Simulation summary

boron monoselenide (space group Fmm2) | mTASK (remark: doubtful) | me*: 0.37 mₑ
Ag1 Co1 F6 Rh1 (space group P312) | DFT-PBEsol | strong optical absorption onset E_onset at 10 μm⁻¹: 1.783 eV | R(589 nm): 11.97 % | refractive index n (λ = 589 nm): 1.760 | optical extinction coefficient at a wavelength of 589 nm: 0.616 | refractive index n (λ = 193 nm): 2.138